DFT results

r2SCAN run on amorphous In-Zn oxide (In:Zn = 5:1), H atom (of a hydroxyl; nearest O at 0.971 and 2.20 Å; its O has Zn at 2.01 Å (which has 4 O), In at 2.12 Å (5 O)) at interstitial H (charge -1; as a hydroxyl; nearest metals Zn at 2.4 Å, Zn at 2.5 Å, In at 2.7 Å, In at 2.7 Å and In at 3.5 Å) (remark: such values missed their lab check, which had only other elements; a learned potential made the glass; it may ionize in a larger cell; metals trap two of the electrons, and in HSE06 such forms are almost never as stable as charge +1; includes a lasting rearrangement of the glass) finished: ²H NMR quadrupolar coupling parameter C_Q = 0.281 MHz, quadrupolar asymmetry = 0.03
HSE06 on r2SCAN+rVV10 geometries run on antipolar orthorhombic (Pbca) ZrO2 with Fe on 18.8% of the cation sites and compensating vacancies on 4.69% of the O sites, stress-free, one quasi-random Zr26Fe6O61 cell (remark: not checked against measurements) finished: calculated energy band gap (counting any defect levels) = 3.39 eV
optB88-vdW//r2SCAN+rVV10 run on a-TiO2 slab with 4.1 surface OH per nm², reaction O-H* + HfCl4 → O-HfCl3* + HCl at a full inhibitor layer of 3-hexyne (bound by hexyne + H* → C6H11*; 2.7 per nm²), less one molecule per cell,, slab cell with a surface area of 1.46 nm² (remark: not checked against measurements; one patch of a glass that a learned potential made) finished: ΔEr for forming the adsorbed products from the non-interacting reactants = -1.35 eV
harmonic transition-state theory on RPBE//rev-vdW-DF2 run on RuSi(110) (CsCl type, Ru/Si-terminated): cyclo[C(CH2CH3)(SiI3)CHCHCHCH]* → cyclo[C(CH2CH3)(SiI2)CHCHCHCH]* + I* finished: log₁₀(k_−1/s⁻¹), reverse step, per site with θ = 1 for each reacting adsorbate, T = 300 °C = -4.2, log10 of the reactive sticking probability at 300 °C = -11.5
scalar-relativistic MP2 run on Cl + Cr system (two neutral atoms in free space), lowest state found, impact parameter b = 0, vs. Ecm (remark: not checked against measurements) finished: distance of closest approach r0 at E = 1 eV = 1.627 Å, distance of closest approach r0 at E = 3 eV = 1.557 Å, distance of closest approach r0 at E = 10 eV = 1.403 Å, distance of closest approach r0 at E = 30 eV = 1.184 Å, distance of closest approach r0 at E = 100 eV = 0.908 Å, distance of closest approach r0 at E = 300 eV = 0.699 Å
a collision-limit estimate on ωB97M(2)//PBE0-D3(BJ) run on gas-phase reaction InCl3(OMe2) → InCl3 + Me2O (remark: not checked against measurements) finished: log10 of the upper limit to the high-pressure-limit rate constant (s⁻¹) at 200 °C = 6.3, log10 of the upper limit to the high-pressure-limit rate constant (s⁻¹) at 300 °C = 8.3, log10 of the upper limit to the high-pressure-limit rate constant (s⁻¹) at 400 °C = 9.7
r2SCAN run on amorphous oxide with a metal composition of In:Ga:Zn = 3:1:2, O atom (bonded to 1 In and 2 Zn at 1.89 to 2.06 Å), defect-free, melt-quenched sample 1 (remark: such values missed their lab check; a learned potential made the glass) finished: ¹⁷O QCC (C_Q) = 4.50 MHz, quadrupolar asymmetry = 0.68
PBEsol ΔSCF on HSE06 geometries run on SiO2 on the Si3N4 substrate in model 2, N atom (bonded to 3 Si at 1.73 to 1.78 Å; 6.6 Å into the amorphous Si3N4 from the interface) in a stack (remark: atoms' shifts narrowly missed their lab check; one small model of the interface) finished: ΔBE(N 1s) vs. the amorphous Si3N4 interior mean = -0.27 eV, N 1s binding-energy shift in the initial-state approximation, referenced to the mean line inside the amorphous Si3N4 layer = -0.26 eV, total minus initial-state N 1s core-level shift (both relative to the mean line inside the amorphous Si3N4) = -0.01 eV
r2SCAN+rVV10 with PBEsol's Born charges and ε∞ run on rutile-type TiO2–HfO2 superlattice with (100) interfaces, 1 and 3 cation planes in turn, stress-free, space group P2, the ideal rutile cell's axes, single domain at 0 K and fixed strain (remark: this method missed its lab check; undoped rutile TiO2 comes out much too soft) finished: relative permittivity perpendicular to the layers, evaluated between ±1 MV/cm = 27.9, P(1 MV/cm) − P(0) normal to the layers = 2.38 μC cm⁻², out-of-plane ESD at 1 MV/cm = 1.19 J/cm³
r2SCAN+rVV10 run on W(110) (clean surface), MoF6 adsorbed on a full inhibitor layer of acetylacetone (enol) (bound by Hacac → C5H7O2* + ½ H2; 2.7 per nm²), less one molecule per cell,, slab cell with a surface area of 1.48 nm² finished: shortest F–W distance between the molecule and the surface (F in the molecule, W in the surface) = 2.00 Å, Mo height of the precursor above the pristine layer's top heavy atom = -0.6 Å, net Bader charge on the adsorbed molecule = -1.89 e
r2SCAN+rVV10//rev-vdW-DF2 run on atomic H adsorbed on Ru(0001) precovered with 2.0 CH2CHCHCH2 per nm², 1.02 nm² cell (remark: the same calculation in rev-vdW-DF2 missed its lab check on clean surfaces) finished: energy of formation from H2(g) = -0.65 eV, ΔE_ads relative to the clean surface (positive = weaker adsorption) = 0.08 eV
LAK + Boltzmann transport with a constant relaxation time run on rhombohedral Nb6 Zn7 [R-3m], r²SCAN geometry (remark: the same calculation in r2SCAN missed its lab check on Hall coefficients for a constant mean free path) finished: ordinary low-field Hall coefficient RH for B ∥ a at 295 K (negative for electrons) = 6.94 ×10⁻¹⁰ m³/C, ordinary Hall resistivity per unit field ρH/B at 295 K for weak B along c (negative for electron-like conduction) = -24.7 ×10⁻¹⁰ m³/C, direction-averaged initial slope dρ_H/dB of the ordinary Hall resistivity at 295 K (negative if electron-like) = -3.60 ×10⁻¹⁰ m³/C
r2SCAN-D4//ωB97X-D3(BJ) run on gas-phase dissociation SnCl2(NCMe) → SnCl(NCMe) + Cl, NCMe: acetonitrile (remark: not checked against measurements) finished: dissociation energy at 0 K = 4.07 eV
PBEsol run on β-Si3N4(0001) with NH2 and NH coverages of 6.0 and 6.0 nm⁻², band of the scissor of NH2 bonded to Si (6 modes per cell) at the reacting site after the step N-H* + MoF6 → N-MoF5* + HF, A_cell = 1.5 nm² (remark: not checked against measurements; the product may have lower forms) finished: infrared intensity per cell for polarization perpendicular to the surface = 150 km/mol
ωB97M-V//ωB97X-D3(BJ) run on the gas-phase reaction HfCpCl3 + Si(OH)(CH3)(OSiH3)2 → Hf(OSi(CH3)(OSiH3)2)CpCl2 + HCl, second reactant: a molecular model of a silanol beside a methyl; surface modeled: a low-k organosilicate finished: Eckart tunnelling correction κ for the highest-energy TS at 100 °C = 1, Eckart tunnelling correction κ for the highest-energy TS at 200 °C = 1, Eckart tunnelling correction κ for the highest-energy TS at 300 °C = 1, Eckart tunnelling correction κ for the highest-energy TS at 400 °C = 1
r2SCAN run on Ta [Im-3m], in tension along [221], other stresses relaxed (remark: not checked against measurements; approximate; only a few wavevectors were tested) finished: ideal strength (true stress, limited by elastic instability) = 22.9 GPa, tensile engineering strain at first instability = 21.0 %